DFT results

We ran DFT-LDA on Cd2GeSiN4 [I-42m, no. 121] (+3% (001) biaxial strain, out-of-plane dimension fixed) and found that its calculated direct band gap is 0.374 eV. We ran DFT (PBEsol) on AgLa2LiO2S2 [P-4m2, no. 115] and found that its calculated VBM–CBM gap is 2.27 eV.